Calculated properties

Co₄FeMn₃ (P4/mmm), face: (1 1 0) by DFT-r2SCAN => surface energy of the most stable (110) termination 2.45 J m⁻²